Calculated properties

- WSi2 [I4/mmm], 0.2 at.% excess W: r²SCAN + dilute-defect thermodynamics (remark: this method missed its lab check on diffusion in compounds; a lower path may exist; may not be converged with the cell's size) effective activation energy at 300 °C of diffusion by the Si antisite-vacancy pair, formation plus migration (along c) 19.37 eV, effective activation energy at 300 °C of diffusion by the W interstitial, formation plus migration (along c) 10.14 eV